Simulation summary

[r²SCAN] CrPdAl2 (space group P4/mmm): wavelength (dip in reflectance) = 530 nm, reflectance (dip in reflectance) = 44 %
[r²SCAN] Ca3NiAl3Ge2 (space group P-62m): wavelength (dip in reflectance) = 720 nm, reflectance (dip in reflectance) = 48 %
[r²SCAN] ScHf4Ru5 (space group P4/mmm): wavelength (dip in reflectance) = 470 nm, reflectance (dip in reflectance) = 44 %
[r²SCAN] La2PdGa8 (space group P4/mmm): wavelength (dip in reflectance) = 690 nm, reflectance (dip in reflectance) = 67 %